* bare W(110) vs. a-SiO₂ (4.1 OH/nm²), initial uptake of HfCl4 after the inhibitor benzaldehyde (100 Pa; a layer with a one-molecule gap in each cell wherever it stays), under 10 Pa of precursor: transition-state theory on rev-vdW-DF2//r2SCAN+rVV10 (no better than guessing on published processes) (remark: this method missed its lab check on sticking probabilities; first steps on ideal surfaces, not a film's selectivity; one patch of a glass that a learned potential made; the slab has a lower form; this approach missed its lab check on selectivity; uptake on W(110) may be too high) log10 of the uptake rate ratio of W(110) to SiO₂ at 150 °C 0.1, log10 of the uptake rate ratio of W(110) to SiO₂ at 250 °C 0.4, log10 of the uptake rate ratio of W(110) to SiO₂ at 350 °C 1.0